DFT results

* TaSi₄C₅ (P3m1): MACE-MPA-0 (machine-learned potential) E_f -0.13 eV atom⁻¹
* Zr₃CuAu₂Ga₃Sn₃ (P-1): MS-PBEl E_f -0.49 eV atom⁻¹
* SnSi₁₃ (R3m): DFT-LDA (remark: doubtful: it includes the strain energy of another functional's geometry) E_f 0.05 eV atom⁻¹
* TiVCSi (P-3m1): optB88-vdW E_f -0.69 eV atom⁻¹
* PdCoSi₂ (P2₁): mBEEF (remark: doubtful: it includes the strain energy of another functional's geometry) E_f -0.38 eV atom⁻¹
* Rb2KPdF6 (I4/m): GGA-PBEsol E_f -2.22 eV atom⁻¹
* TaNbMoRh (P4mm): vdW-DF3-opt2 E_f -0.30 eV atom⁻¹
* Ga₅AlP₆ (C222): GGA-PBEsol E_f -0.44 eV atom⁻¹
* CsTlIn₂Cl₄ (P2/m): r2SCAN meta-GGA E_f -1.29 eV atom⁻¹
* YScInGa (F-43m): HSE06 hybrid DFT (remark: doubtful: it includes the strain energy of another functional's geometry) E_f -0.54 eV atom⁻¹
* Na₂AuH₅ (I4mm): PBEsol+D3 E_f -0.19 eV atom⁻¹
* Sn₂S₃Te (P3m1): r2SCAN+rVV10 E_f -0.42 eV atom⁻¹
* Mg3Cu2 (P-3m1): HSE06 hybrid DFT (remark: doubtful: it includes the strain energy of another functional's geometry) E_f -0.03 eV atom⁻¹
* MgRu₂B₂ (P4/mbm): vdW-DF3-opt2 E_f -0.23 eV atom⁻¹
* In5AlP4Bi2 (P3m1): WC (remark: doubtful: it includes the strain energy of another functional's geometry) E_f -0.07 eV atom⁻¹
* Ti2GeO (R3m): WC E_f -1.50 eV atom⁻¹
* Mg2Cd2SeTe3 (Amm2): WC (remark: doubtful: it includes the strain energy of another functional's geometry) E_f -0.66 eV atom⁻¹
* Sc₄Ti₄SiGe₃ (I4mm): DFT-LDA (remark: doubtful: it includes the strain energy of another functional's geometry) E_f -0.76 eV atom⁻¹
* Al4GaP3Se3 (Pmm2): GGA-PBEsol E_f -0.65 eV atom⁻¹
* LaScGa2 (P4/mmm): BEEF-vdW E_f -0.58 eV atom⁻¹
* Cs₂TlTaSe₄ (I-42m): r2SCAN+D3(BJ)-ATM E_f -1.14 eV atom⁻¹
* Sc₂H₂FBr₃ (P3m1): rVV10 E_f -1.80 eV atom⁻¹
* CoPd₅GeSi₂ (Amm2): HSE06 hybrid DFT E_f -0.62 eV atom⁻¹
* ScGaN₂ (R3m): GGA-PBEsol E_f -1.08 eV atom⁻¹